{"compound": "β-gallium oxide", "space_group": "C2/m, No. 12", "system": "technetium dopant on a gallium site, charge +2, spin 1, on the Ga site with 6 O at a mean 2.00 Å, about C1 symmetry, nucleus: Ga with 4 O at 1.82 to 1.87 Å, 3.39 Å from the atom with the most spin", "method": "DD-PBE0 on HSE06 geometries", "⁶⁹Ga quadrupolar coupling constant C_Q [MHz]": 21.2, "net unpaired spin inside the atomic Voronoi polyhedron [electrons]": 0.006}
{"compound": "wurtzite GaN", "space_group": "P63mc", "system": "Li on Ga's site next to O on N's site, charge +1, spin 1, about C1 symmetry, nucleus: Ga with 4 N at 1.93 to 1.95 Å, 1.95 Å from the atom with the most spin, the 2nd highest in isotropic coupling's size of 3 such", "method": "r2SCAN on HSE06 geometries", "⁶⁹Ga quadrupolar coupling constant C_Q [MHz]": 12.2, "net unpaired spin inside the atomic Voronoi polyhedron [electrons]": -0.006}
{"compound": "4H-silicon carbide", "system": "H_{i}-Ga_{Si} complex, 4H polytype, charge -1, spin 1/2, on the quasi-cubic site of Si, about Cs symmetry, nucleus: Ga with 4 C at 1.99 to 2.01 Å, part of the defect, 2.42 Å from the atom with the most spin", "method": "PBEsol on HSE06 geometries", "remark": "this charge is never the stable one", "⁶⁹Ga quadrupolar coupling constant C_Q [MHz]": -3.52, "net unpaired spin inside the atomic Voronoi polyhedron [electrons]": 0.010}